tetragonal intermetallic LiBa2Pd4Bi3 [P-4m2] / r²SCAN+rVV10 / unsigned quadrupole coupling constant (QCC) of Ba: 16.9 MHz / highest-frequency Ba NQR line: 9.54 MHz
Hf3RhIrCuAl3 [P-6] / r²SCAN / unsigned quadrupole coupling constant (QCC) of Al: 5.90 MHz / highest-frequency Al NQR line: 1.58 MHz
monoclinic PaOCl [C2/m] / r²SCAN+rVV10 / unsigned quadrupole coupling constant (QCC) of Cl: 0.809 MHz / highest-frequency Cl NQR line: 0.420 MHz
tetragonal calcium magnesium silicide (CaMgSi) [P4/nmm] / r²SCAN / unsigned quadrupole coupling constant (QCC) of Mg: 0.777 MHz / highest-frequency Mg NQR line: 0.233 MHz / electric field gradient Vzz at Si: 1.21 ×10²¹ V/m² / asymmetry parameter of the electric field gradient at Si: 0.00
tetragonal intermetallic Ni2TiIn [P4/mmm] / r²SCAN / unsigned quadrupole coupling constant (QCC) of Ti: 16.4 MHz / highest-frequency Ti NQR line: 3.51 MHz / electric field gradient Vzz at In: -14.1 ×10²¹ V/m² / asymmetry parameter of the electric field gradient at In: 0.00 / unsigned quadrupole coupling constant (QCC) of In: 262 MHz / highest-frequency In NQR line: 43.7 MHz
rhombohedral lead actinium bromide (PbAc2Br2) [R-3m] / r²SCAN+rVV10 / unsigned quadrupole coupling constant (QCC) of Br: 32.1 MHz / highest-frequency Br NQR line: 16.0 MHz
Ca2NiC4 [Ibam] / r²SCAN / unsigned quadrupole coupling constant (QCC) of Ni: 2.82 MHz / highest-frequency Ni NQR line: 1.62 MHz
tetragonal potassium rhenium oxide (K3ReO4) [I-42m] / r²SCAN / unsigned quadrupole coupling constant (QCC) of O: 4.27 MHz / highest-frequency O NQR line: 1.28 MHz
hexagonal cerium niobium germanide (CeNbGe3) [P6_3/mmc] / r²SCAN / unsigned quadrupole coupling constant (QCC) of Ge: 19.2 MHz / highest-frequency Ge NQR line: 3.18 MHz
monoclinic Ca2MgSbO6 [P2_1/c] / r²SCAN / unsigned quadrupole coupling constant (QCC) of Mg: 2.10 MHz / highest-frequency Mg NQR line: 0.556 MHz / electric field gradient Vzz at Sb: -1.49 ×10²¹ V/m² / asymmetry parameter of the electric field gradient at Sb: 0.33 / unsigned quadrupole coupling constant (QCC) of Sb: 19.6 MHz / highest-frequency Sb NQR line: 5.75 MHz
NiRuGe2 [Pmc21] / r²SCAN / unsigned quadrupole coupling constant (QCC) of Ru: 78.7 MHz / highest-frequency Ru NQR line: 23.0 MHz
monoclinic HfGeBr6 [C2/m] / r²SCAN+rVV10 / unsigned quadrupole coupling constant (QCC) of Ge: 26.0 MHz / highest-frequency Ge NQR line: 4.34 MHz
tetragonal intermetallic MnNi2Ir [P4/mmm] / r²SCAN / unsigned quadrupole coupling constant (QCC) of Ni: 6.70 MHz / highest-frequency Ni NQR line: 3.35 MHz
tetragonal magnesium platinum niobium oxide (MgPtNbO6) [P4_2nm] / r²SCAN / unsigned quadrupole coupling constant (QCC) of Nb: 27.7 MHz / highest-frequency Nb NQR line: 4.56 MHz
trigonal lanthanum gallium tantalum oxide (La3Ga5TaO14) [P321] / r²SCAN / unsigned quadrupole coupling constant (QCC) of Ta: 2722 MHz / highest-frequency Ta NQR line: 583 MHz
orthorhombic lanthanum copper silicide (La2Cu2Si) [Cmmm] / r²SCAN / unsigned quadrupole coupling constant (QCC) of Cu: 34.9 MHz / highest-frequency Cu NQR line: 18.0 MHz / electric field gradient Vzz at Si: 1.07 ×10²¹ V/m² / asymmetry parameter of the electric field gradient at Si: 0.45